Simulation summary

According to RPBE, the surface vacancy on fcc Rh(100) (ideal bulk-truncated surface) (remark: not checked against measurements) has an E<sub>f</sub> (relative to bulk) of 0.56 eV.
According to rev-vdW-DF2, Al/Rh-terminated RhAl(110) with adsorbed Rh(CH<sub>2</sub>CHCH)(CO)<sub>2</sub> (remark: this method missed its lab check) has a formation energy taking Rh(s), CH<sub>4</sub>(g), H<sub>2</sub>O(g) and H<sub>2</sub>(g) as the reference states of 5.26 eV.
According to HISS, the molecular N<sub>2</sub> interstitial defect in amorphous InGaO (In/Ga = 1/5) (at the edge of a void, where it stays intact as N<sub>2</sub> at net charge 0, neither N attached to a metal, electron chemical potential at the CBM, N<sub>2</sub> gas reservoir) (remark: a learned potential made the glass; not checked against measurements; without dispersion; one site in one model) has a defect formation energy, q = 0 of 1.81 eV.
At the rev-vdW-DF2 level, Rh(CH3NC(CH2)NCH3) adsorbed on Si-terminated MnP-type RhSi(011) (axes b < a < c) (remark: this method missed its lab check) shows a formation energy taking Rh(s), CH<sub>4</sub>(g), NH<sub>3</sub>(g) and H<sub>2</sub>(g) as the reference states of 3.54 eV.
According to r2SCAN+rVV10//rev-vdW-DF2, Ru(C2H4)Cl3 adsorbed on Ru(0001) (remark: the same calculation in rev-vdW-DF2 missed its lab check; some starts fell apart, so it may be short-lived) has a formation energy taking Ru(s), CH<sub>4</sub>(g), HCl(g) and H<sub>2</sub>(g) as the reference states of -2.43 eV.
At the DFT-r2SCAN level, a water interstitial (H2O or 2 OH) in amorphous In-Ga-Zn oxide of atomic ratio In:Ga:Zn = 3:2:1 (at a site beside a void where it rests at charge 0 as two hydroxyls, with O bonded to Zn at 2.08 Å, In at 2.13 Å, In at 2.25 Å, and O bonded to In at 2.13 Å, In at 2.46 Å, Fermi level at the conduction band minimum, against water vapour) (remark: a learned potential made the glass; not checked against measurements, and a related check on crystals missed; without dispersion; one site in one model) shows a defect formation energy, q = 0 of -0.63 eV.
According to r2SCAN+rVV10//rev-vdW-DF2, Al/Co-terminated CoAl(110) with adsorbed Co(CH<sub>2</sub>CHCH<sub>2</sub>)(CO) (remark: the same calculation in rev-vdW-DF2 missed its lab check; the slab's lower magnetic state isn't used) has a formation energy taking Co(s), CH<sub>4</sub>(g), H<sub>2</sub>O(g) and H<sub>2</sub>(g) as the reference states of 4.17 eV.
According to DD-PBE0, O-site N in amorphous Ga-Zn mixed oxide ([Ga]:[Zn] = 2:1) (relative to half a molecule each of N<sub>2</sub> and O<sub>2</sub>, electron chemical potential at the CBM, O site originally bonded to Ga at 1.84, 1.86 and 1.89 Å) (remark: a learned potential made the glass; not checked against measurements, and a related check on crystals missed; one site in one model) has a defect formation energy, q = +1 of 6.59 eV and a defect formation energy, q = -1 of 2.96 eV.
At the optB88-vdW//rev-vdW-DF2 level, the SiH<sub>2</sub>OC(CF<sub>3</sub>)(CHC(CF<sub>3</sub>)(O)) surface species on Cu(111) (remark: the same calculation in rev-vdW-DF2 missed its lab check; some starts fell apart, so it may be short-lived) shows a ΔE<sub>f</sub> (references: H<sub>2</sub>O(g), CH<sub>4</sub>(g), SiH<sub>4</sub>(g), HF(g), H<sub>2</sub>(g)) of 8.18 eV.
According to DFT-HSE06, oxygen interstitial (O_i) in amorphous In-Ga oxide with In:Ga = 1:2 (site of a peroxide dumbbell at defect charge 0, one O lying 1.83 Å from Ga and 2.26 Å from In, its partner 2.14 and 2.45 Å from two In atoms, Fermi level at E<sub>C</sub>, half of one O<sub>2</sub> molecule as reference) (remark: a learned potential made the glass; not checked against measurements, and a related check on crystals missed; one site in one model; includes a lasting rearrangement of the glass) has a defect formation energy, q = -2 of -1.38 eV.
According to RPBE//rev-vdW-DF2, IrO(acac) adsorbed on Ir(111) (acac: acetylacetonate) (remark: the same calculation in rev-vdW-DF2 missed its lab check) has a formation energy taking Ir(s), CH<sub>4</sub>(g), H<sub>2</sub>O(g) and H<sub>2</sub>(g) as the reference states of 8.10 eV.
At the r2SCAN+rVV10//rev-vdW-DF2 level, SiHN(C(CH3)(NCH3))(CH3) adsorbed on Si-terminated CoSi2(111) (remark: the same calculation in rev-vdW-DF2 missed its lab check) shows a formation energy ΔE<sub>f</sub> with respect to gaseous CH<sub>4</sub>, NH<sub>3</sub>, SiH<sub>4</sub> and H<sub>2</sub> of 2.56 eV.
According to optB88-vdW//rev-vdW-DF2, atomic Ru adsorbed on Al-terminated RuAl(100) precovered with 7.4 Al per nm² (slab area 1.07 × 10⁻¹⁴ cm² per cell) (remark: the same calculation in rev-vdW-DF2 missed its lab check on clean surfaces) has a formation energy referenced to solid Ru of 0.08 eV and a change in adsorption energy relative to the clean surface (positive = weaker binding) of -1.29 eV.
At the r2SCAN+rVV10//rev-vdW-DF2 level, Co/Si-terminated CoSi(100) with adsorbed CH<sub>3</sub>NHCCH<sub>2</sub> (remark: the same calculation in rev-vdW-DF2 missed its lab check; the slab's lower magnetic state isn't used) shows a ΔE<sub>f</sub> (vs. CH<sub>4</sub>(g), NH<sub>3</sub>(g), H<sub>2</sub>(g)) of 2.82 eV.
According to HISS, interstitial F in amorphous In-Ga-Zn oxide (In:Ga:Zn = 1:3:2) (at a site where it rests at charge -1 as a fluoride ion, with F bonded to Zn at 2.07 Å, Zn at 2.11 Å, In at 2.16 Å, Fermi level at the conduction band minimum, against ½F2) (remark: a learned potential made the glass; not checked against measurements; one site in one model) has a defect formation energy, q = -1 of -3.98 eV.
At the HSE06 (relaxed in HSE06) level, O interstitial in low-density amorphous InGaZnO<sub>4</sub> (4.75 g/cm³) (at a site where it rests at charge 0 as a peroxide ion, with O bonded to Zn at 2.01 Å, In at 2.25 Å, and O bonded to Ga at 1.90 Å, In at 2.27 Å, Fermi level at the conduction band minimum, against ½O2) (remark: a learned potential made the glass; not checked against measurements, and a related check on crystals missed; one site in one model; includes a lasting rearrangement of the glass; a lower form of another sort isn't counted) shows a defect formation energy, q = -1 of 0.06 eV.
According to RPBE//rev-vdW-DF2, AlBrCl adsorbed on Al-terminated Al3Ti(110) (remark: the same calculation in rev-vdW-DF2 missed its lab check) has a formation energy taking Al(s), HBr(g), HCl(g) and H<sub>2</sub>(g) as the reference states of -2.90 eV.
According to DFT-HSE06, an intact N<sub>2</sub> molecule in the interstitial space of amorphous In–Ga–Zn oxide (In/Ga/Zn = 1/1/4) (vs. gas-phase N<sub>2</sub>, Fermi level set to the CB edge, site by a void, relaxed structure for q = 0: N<sub>2</sub> molecule, r(N–Zn) = 2.44 Å at one end, no N–metal bond at the other) (remark: a learned potential made the glass; not checked against measurements; without dispersion; one site in one model) has a defect formation energy, q = 0 of 1.20 eV.
At the rev-vdW-DF2 level, Mo(CH<sub>3</sub>)F<sub>5</sub> adsorbed on the Mo(321) surface (remark: this method missed its lab check; some starts fell apart, so it may be short-lived) shows a formation energy taking Mo(s), CH<sub>4</sub>(g), HF(g) and H<sub>2</sub>(g) as the reference states of -4.10 eV.
According to r2SCAN+rVV10//rev-vdW-DF2, SiClCH3 adsorbed on Si-terminated tetragonal WSi2(112) (remark: the same calculation in rev-vdW-DF2 missed its lab check) has a formation energy ΔE<sub>f</sub> with respect to gaseous CH<sub>4</sub>, SiH<sub>4</sub>, HCl and H<sub>2</sub> of -1.53 eV.
According to r2SCAN+rVV10//rev-vdW-DF2, Ir(C<sub>2</sub>H<sub>4</sub>) on the silicon-terminated IrSi(011) surface, Miller index referred to axes b < a < c (remark: the same calculation in rev-vdW-DF2 missed its lab check) has an energy of formation from Ir(s), CH<sub>4</sub>(g) and H<sub>2</sub>(g) of 1.86 eV.
At the HSE06 (relaxed in HSE06) level, self-trapped holes (a peroxide at charge +2) in amorphous In-Zn oxide (In:Zn = 1:1) (on atoms within a few Å of an O site at the top of the valence band, originally bonded to Zn at 1.95 Å, Zn at 1.97 Å, Zn at 2.00 Å, In at 2.23 Å, Fermi level at the conduction band minimum, against the perfect film) (remark: a learned potential made the glass; not checked against measurements, and a related check on crystals missed; one site in one model) shows a defect formation energy, q = +2 of 2.88 eV.
According to RPBE//rev-vdW-DF2, MoH2Cp adsorbed on Mo/N-terminated β-Mo2N(001) (remark: the same calculation in rev-vdW-DF2 missed its lab check) has an energy of formation from Mo(s), CH<sub>4</sub>(g) and H<sub>2</sub>(g) of 5.43 eV.
According to DD-PBE0, V_O in a-In-Ga-Zn-O (In:Ga:Zn = 3:1:2) (mean over sites, Fermi level at the conduction band minimum, against ½O<sub>2</sub>) (remark: a learned potential made the glass; not checked against measurements) has a defect formation energy, q = +2 of 3.30 eV.